First-principles data

When hexagonal ScInSe2 (P6_3/mmc, hexagonal) (-2% biaxial strain in the (0001) plane) is calculated with r²SCAN+rVV10, the theoretical lowest direct band-gap energy E_dir is 1.173 eV.